First-principles data

Compound  Symmetry  System  Method  Remark  Result  measured
Si₂GeSn  R3m  -  MACE-MPA-0 (machine-learned potential)  -  heat of formation 0.11 eV atom⁻¹  -
Al₂CS (112̄0) surface  P3m1  3.5 Å thin film  DFT (LDA)  doubtful: it includes the strain energy of another functional's geometry  surface energy per unit area 1.10 J/m^2  -
Ge₃Si₇  Imm2  -  DFT (r2SCAN)  -  heat of formation 0.01 eV atom⁻¹  -
Pb₃SnCs₄Br₁₂  Im3̄m  -  DFT-PBEsol  -  heat of formation -1.40 eV atom⁻¹  -
Ti₃Sr₂BaO₉  Cmmm  neutral oxygen vacancy (V_O) (site 2 of 4), 30-atom host supercell, chemical potentials taken from the elemental phases  PBE+rVV10L  doubtful: it includes the strain energy of another functional's geometry  formation energy E_f 5.39 eV  -
C15 Mo₂Hf  -  rhenium on the molybdenum site (Re_Mo), 1 out of 16  DFT-PBEsol  -  density of states within about 0.4 eV of the Fermi energy 0.564 states/eV per atom  -
SiGe5N8  I-4  -  PET-OMAD-S+D3(BJ) (machine-learned potential)  -  isotropic aggregate VP 7.858 km/s; transverse acoustic velocity vT in polycrystalline form 4.304 km/s; elastic Debye temperature θD 645.9 K  -
Ti₂BC  -  (100)-cut slab, slab thickness of about 9 Å, indexed in the ordered cell, Ti atoms nearest the surface replaced with Hf  DFT-PBEsol  -  density of states within about 0.2 eV of the Fermi energy 0.376 states/eV per atom  -
TlBiS2  R-3m  (11-20) surface, 8.3 Å film  DFT-PBE  -  ionization potential 4.80 eV  -
Al₂PAs  R3m  neutral arsenic self-interstitial (Asᵢ), 28-atom host supercell, chemical potentials taken from the elemental phases  DFT (LDA)  doubtful: it includes the strain energy of another functional's geometry  formation energy E_f 3.01 eV  -
Cd2SSe  R3m  -  SevenNet-l3i5 (machine-learned potential)  -  heat of formation -0.63 eV atom⁻¹  -
GaIn₃Se₄  Cm  two-dimensional structure, 1L  r2SCAN+D3(BJ)  doubtful  E_vac − E_CBM 4.17 eV  -
CaGe (001) surface  Cmcm  3.9 Å thin film  DFT-PBE  -  WF 2.87 eV  -
HfZrO4  P21  (001) surface, 15.6 Å film  DFT-PBEsol  -  E_vac − E_CBM 1.50 eV  -
Sn₂AsBr  Pmn2₁  two-dimensional structure, 1L  rev-vdW-DF2  -  heat of formation -0.36 eV atom⁻¹  -
MgZn3Si4O12  C2  -  SevenNet-0 (machine-learned potential)  -  transverse acoustic velocity vT in polycrystalline form 3.153 km/s; elastic Debye temperature θD 434.8 K  -
AlGaNi₄Re₂ (100) surface  C2/m  10.6 Å thin film  DFT (r2SCAN)  -  WF 4.79 eV  -
CaSb₂  Cmcm  -  MACE-MPA-0 (machine-learned potential)  -  heat of formation -0.62 eV atom⁻¹  -
ringwoodite (Mg₂SiO₄)  -  indium on the silicon site (In_Si), 1 out of 4  SevenNet-0 (machine-learned potential)  -  substitution energy E_sub 5.69 eV  -
Ti3CN2  Immm  (010) surface, 8.5 Å film  optB88-vdW  doubtful: it includes the strain energy of another functional's geometry  surface energy per unit area 1.64 J/m^2  -
Zr₃HfO₈  Pmm2  -  DFT-PBEsol  -  unit-cell parameter a 3.579 angstrom; lattice constant b 7.156 angstrom; c 5.164 angstrom  -
MoTe₂  -  two-dimensional structure  rSCAN  -  density of states within about 0.4 eV of the Fermi energy 0.243 states/eV per atom  -
Al2GaAs3  P1  -  DFT-PBE  -  reciprocal of the direction-averaged inverse hole effective mass 0.206 m₀  -
InGa2Al3N6  P31m  -  GW (G0W0 from PBE)  -  computed energy band gap 3.36 eV  -
SnPbSSe  R3m  -  PET-OMat-S (machine-learned potential)  -  bulk modulus K 38 GPa  -
MoZrTe₈  P422  -  PET-OMat-S (machine-learned potential)  -  bulk modulus K 26 GPa  -
PbMgO₂  P4mm  two-dimensional structure, 2 ML  PBE0@PBE  -  computed energy band gap 3.28 eV  -
NaYS2  R-3m  (11-20) surface, 8.0 Å film  HSE06@PBE  -  computed lowest direct bandgap 3.599 eV  -
NaHF₂  R3̄m  lithium on the sodium site (Li_Na), 1 out of 8  DFT-PBEsol  -  computed largest energy gap near the Fermi level 6.930 eV; computed electronic gap between occupied and empty levels 6.930 eV  -
zincblende GaN (110) surface  F4̄3m  4.9 Å thin film  HSE06@PBE  -  computed energy band gap 2.42 eV  bulk GaN (zincblende, F-43m): band gap 3.27 eV (direct)
MgHfB4  Pmmm  Li substituting for Mg, 1 in 4  DFT (r2SCAN)  -  substitution energy E_sub 0.22 eV  -
NiCoMnHf  F4̄3m  iron on the cobalt site (Fe_Co), dopant: Fe, 12.5%  DFT (LDA)  -  unit-cell parameter a 5.889 angstrom; average bond length at the dopant site (8 nearest neighbors) 2.546 angstrom; per-atom volume change ΔV/V0 -0.077 %  -